ZrN (space group Fm-3m, No. 225), V_N–B complex, B coordinated by 6 Zr
functional: r2SCAN+rVV10 on rescaled r2SCAN geometries
remark: not checked against measurements
binding energy of interstitial boron to the vacancy excluding ZPE (positive for attraction): 4.80 eV
E_b(B–vacancy) for interstitial B (positive = bound, incl. r²SCAN ZPE): 4.81 eV